formula & symmetry & case & theory & remark & pressure coefficient of ε(+1/0) − EV [meV/GPa] & shift per unit pressure of the (+1/0) trap depth measured from the conduction band edge, EC − ET [meV/GPa] \\
\hline
alpha-quartz SiO2 & P3221 & C on Si's site next to interstitial K, in its lowest form at each charge & HSE06 & depends on the cell's size; not checked against measurements & 286 & -181 \\